{"formula": "Cd5Te6Zn", "sg": "#146", "case": "Cl_Te defect (site 3 of 4), 1 of 12 replaced", "xc": "hybrid DFT (HSE06)", "remark": "doubtful", "computed max. energy gap near E_F [eV]": 1.302}
{"formula": "CsS2Sc", "sg": "#194", "xc": "hybrid DFT (HSE06)", "computed max. energy gap near E_F [eV]": 2.693, "computed energy gap between occupied and unoccupied states [eV]": 2.693}
{"formula": "GeO8Zr3", "sg": "#121", "xc": "hybrid DFT (HSE06)", "computed max. energy gap near E_F [eV]": 5.747, "computed energy gap between occupied and unoccupied states [eV]": 5.747}
{"formula": "FeIn2Se4 (iron indium selenide)", "sg": "#82", "xc": "r2SCAN+rVV10", "computed max. energy gap near E_F [eV]": 0.291, "computed energy gap between occupied and unoccupied states [eV]": 0.291}